We ran DFT-PBE on GeSi$_{3}$ (#156) and found that its calculated gap between the highest occupied and lowest unoccupied levels is 0.187 eV and its calculated largest E$_{g}$ near the Fermi energy is 0.382 eV. When AlGa$_{2}$InAs$_{4}$ (#160) is calculated with DFT-PBEsol (remark: doubtful: it relaxed to a cell whose proportions differ from the given one's by over 8%), the calculated gap between the highest occupied and lowest unoccupied levels is 0.000 eV. When a neutral Sb-on-Al antisite in AlSb (aluminium antimonide) (cell size N$_{atoms}$ = 32) is calculated with LAK, the calculated gap between the highest occupied and lowest unoccupied levels is 0.494 eV. When P replacing Te (site 1 of 5) in BiSb$_{3}$SeTe$_{5}$ (#8) (1 out of 15) is calculated with r2SCAN+D4, the calculated gap between the highest occupied and lowest unoccupied levels is 0.000 eV. When As substituting for S in MoSTe (P-3m1) (under -0.8% of biaxial strain in the (0001) plane (on the ordered crystal's own axes), 1 in 8) is calculated with DFT (LDA), the calculated gap between the highest occupied and lowest unoccupied levels is 0.000 eV. When Si replacing As (site 1 of 5) in Ga$_{2}$In$_{4}$As$_{5}$Sb (#156) (x_Si = 6.67%) is calculated with DFT-PBE, the calculated gap between the highest occupied and lowest unoccupied levels is 0.000 eV. We ran RPBE on In replacing Si in willemite-II trisilicon tetranitride (1 out of 12) and found that its calculated gap between the highest occupied and lowest unoccupied levels is 0.000 eV. When AlGaInAs$_{3}$ (#1) is calculated with PBE+D3, the calculated gap between the highest occupied and lowest unoccupied levels is 0.166 eV. We ran PBE+D3(BJ) on Hg substituting for In in InGaSe2 (P-6m2) (1 in 8) and found that its calculated gap between the highest occupied and lowest unoccupied levels is 0.000 eV. We ran r2SCAN+rVV10 on In replacing Pb (next to 1 Se and 5 Te) in SnPb$_{3}$SeTe$_{3}$ (#123) (1 out of 12) and found that its calculated gap between the highest occupied and lowest unoccupied levels is 0.000 eV. We ran DFT-r2SCAN on a neutral Sn self-interstitial in Cu$_{2}$CoSnS$_{4}$ (CCoTS) (#121) (cell size N$_{atoms}$ = 32) (remark: doubtful: the moment doesn't fit the electron count, so bands are partly filled on this k-mesh) and found that its calculated gap between the highest occupied and lowest unoccupied levels is 0.000 eV. We ran DFT-HSE06 on As substituting for S in HfSnSSe3 (P3m1) (1 in 4) (remark: doubtful: the step to a band edge, which was taken from another method's bands, may not hold here) and found that its calculated gap between the highest occupied and lowest unoccupied levels is 0.000 eV. When a neutral Si monovacancy (next to 1 Ge and 3 Si) in Ge$_{2}$Si$_{3}$ (#8) (cell size N$_{atoms}$ = 30) is calculated with DFT (LDA), the calculated gap between the highest occupied and lowest unoccupied levels is 0.000 eV. We ran DFT-PBEsol on Sn replacing Al (site 1 of 3) in AlGaSb$_{2}$ (#156) (1 out of 12) and found that its calculated gap between the highest occupied and lowest unoccupied levels is 0.000 eV. We ran DFT-r2SCAN on Sn replacing In (next to 2 As and 2 P) in Ga$_{3}$In$_{3}$PAs$_{5}$ (#25) (1 out of 6) and found that its calculated gap between the highest occupied and lowest unoccupied levels is 0.000 eV. When Ga replacing Sn in stannite copper zinc tin selenide (1 out of 4) is calculated with PBE+D3, the calculated gap between the highest occupied and lowest unoccupied levels is 0.000 eV. We ran HSE06+D3(BJ) on N replacing O (site 2 of 8) in Ti$_{3}$HfO$_{8}$ (#8) (x_N = 6.25%) and found that its calculated gap between the highest occupied and lowest unoccupied levels is 2.224 eV, its net spin magnetic moment per cell is 1 μ_B and its largest atomic spin magnetic moment is 0.570 μ_B. We ran HSEsol on a neutral P monovacancy in Al$_{3}$PAs$_{2}$ (#156) (in-plane biaxial strain of +1.2%, (0001) orientation (pseudocubic {111}), 24-atom simulation cell) and found that its calculated gap between the highest occupied and lowest unoccupied levels is 0.000 eV. When a neutral As-on-Ga antisite (site 4 of 5) in Ga$_{5}$PAs$_{4}$ (#8) (cell size N$_{atoms}$ = 30) is calculated with PBE+D3(BJ), the calculated gap between the highest occupied and lowest unoccupied levels is 0.000 eV. We ran DFT-PBE on Ge substituting for Ga (site 1 of 4) in Ga4Al3PAs6 (R3m) (8.33% Ge) and found that its calculated gap between the highest occupied and lowest unoccupied levels is 0.000 eV. We ran DFT-PBE on Sn_Al in AlGaIn2As4 (Pmm2) (on 1 of 4 sublattice sites) and found that its calculated gap between the highest occupied and lowest unoccupied levels is 0.000 eV. We ran RPBE on Sb replacing Sn in kesterite copper zinc tin sulfide (1 out of 4) and found that its calculated gap between the highest occupied and lowest unoccupied levels is 0.000 eV. We ran DFT-r2SCAN on a neutral Fe monovacancy in rhombohedral iron trifluoride (#167) (cell size N$_{atoms}$ = 32) (remark: not the ground state; doubtful) and found that its calculated gap between the highest occupied and lowest unoccupied levels is 0.721 eV. We ran DFT-PBE on a neutral Al-on-Ga antisite (site 1 of 3) in AlGa$_{3}$In$_{2}$Sb$_{6}$ (#156) (cell size N$_{atoms}$ = 36) and found that its calculated gap between the highest occupied and lowest unoccupied levels is 0.000 eV.